Computed values

crystal, symmetry, functional, result
ordered Sr₀.₇₅Ca₀.₂₅Al₂, No. 156, r2SCAN, Sr 4d partial density of states at the Fermi level per eV per Sr atom 0.47; Ca 3d partial density of states at the Fermi level per eV per Ca atom 0.43; Al 3p partial density of states at the Fermi level per eV per Al atom 0.38
Sr2Pt3Zn4Ga, P-4m2, r2SCAN, Sr 4d partial density of states at the Fermi level per eV per Sr atom 0.38; Pt 5d partial density of states at the Fermi level per eV per Pt atom 0.24; Zn 3d partial density of states at the Fermi level per eV per Zn atom 0.012; Ga 4s partial density of states at the Fermi level per eV per Ga atom 0.076; Ga 4p partial density of states at the Fermi level per eV per Ga atom 0.83
Pt₂MnSi, No. 63, r2SCAN, Pt 5d partial density of states at the Fermi level per eV per Pt atom 0.14; Mn 3d partial density of states at the Fermi level per eV per Mn atom 0.15; Si 3p partial density of states at the Fermi level per eV per Si atom 0.22
YMn₃Ge₂, No. 12, r2SCAN, Y 4d partial density of states at the Fermi level per eV per Y atom 0.60; Mn 3d partial density of states at the Fermi level per eV per Mn atom 0.91; Ge 4s partial density of states at the Fermi level per eV per Ge atom 0.019; Ge 4p partial density of states at the Fermi level per eV per Ge atom 0.14
Y2Sc, C2/m, r2SCAN, Y 4d partial density of states at the Fermi level per eV per Y atom 0.66; Sc 3d partial density of states at the Fermi level per eV per Sc atom 0.84
La₂AgZn₇, No. 115, r2SCAN, La 5d partial density of states at the Fermi level per eV per La atom 1.96; La 4f partial density of states at the Fermi level per eV per La atom 0.12; Ag 4d partial density of states at the Fermi level per eV per Ag atom 0.059; Zn 3d partial density of states at the Fermi level per eV per Zn atom 0.012
Mo₂Ga₂C, No. 194, r2SCAN, Mo 4d partial density of states at the Fermi level per eV per Mo atom 0.73; Ga 4s partial density of states at the Fermi level per eV per Ga atom 0.010; Ga 4p partial density of states at the Fermi level per eV per Ga atom 0.11; C 2p partial density of states at the Fermi level per eV per C atom 0.034
BiTi₂Se₆, No. 12, r²SCAN+rVV10, Ti 3d partial density of states at the Fermi level per eV per Ti atom 0.17; Bi 6s partial density of states at the Fermi level per eV per Bi atom 0.073; Bi 6p partial density of states at the Fermi level per eV per Bi atom 0.056; Se 4p partial density of states at the Fermi level per eV per Se atom 0.45
HfIrGa, No. 62, r2SCAN, Hf 5d partial density of states at the Fermi level per eV per Hf atom 0.60; Ir 5d partial density of states at the Fermi level per eV per Ir atom 0.31; Ga 4s partial density of states at the Fermi level per eV per Ga atom 0.026; Ga 4p partial density of states at the Fermi level per eV per Ga atom 0.31
Ta₂NbW, No. 123, r2SCAN, Ta 5d partial density of states at the Fermi level per eV per Ta atom 0.84; Nb 4d partial density of states at the Fermi level per eV per Nb atom 1.07; W 5d partial density of states at the Fermi level per eV per W atom 0.91
CrCoNi14, Amm2, r2SCAN, Cr 3d partial density of states at the Fermi level per eV per Cr atom 1.52; Co 3d partial density of states at the Fermi level per eV per Co atom 1.11; Ni 3d partial density of states at the Fermi level per eV per Ni atom 1.02
nickel diphosphide (NiP₂), No. 58, r2SCAN, Ni 3d partial density of states at the Fermi level per eV per Ni atom 0.22; P 3p partial density of states at the Fermi level per eV per P atom 0.13
Ba₂CuS₃, No. 71, r²SCAN+rVV10, Ba 5d partial density of states at the Fermi level per eV per Ba atom 0.018; Cu 3d partial density of states at the Fermi level per eV per Cu atom 0.19; S 3p partial density of states at the Fermi level per eV per S atom 0.13
YScAs₂, No. 123, r2SCAN, Y 4d partial density of states at the Fermi level per eV per Y atom 0.091; Sc 3d partial density of states at the Fermi level per eV per Sc atom 0.11; As 4s partial density of states at the Fermi level per eV per As atom 0.00; As 4p partial density of states at the Fermi level per eV per As atom 0.066
La₂MgAu₃Ge₄, No. 115, r2SCAN, La 5d partial density of states at the Fermi level per eV per La atom 0.51; La 4f partial density of states at the Fermi level per eV per La atom 0.12; Au 5d partial density of states at the Fermi level per eV per Au atom 0.14; Ge 4s partial density of states at the Fermi level per eV per Ge atom 0.048; Ge 4p partial density of states at the Fermi level per eV per Ge atom 0.38
Y₄PdIn₁₂, No. 229, r2SCAN, Y 4d partial density of states at the Fermi level per eV per Y atom 0.32; Pd 4d partial density of states at the Fermi level per eV per Pd atom 0.079; In 5s partial density of states at the Fermi level per eV per In atom 0.054; In 5p partial density of states at the Fermi level per eV per In atom 0.13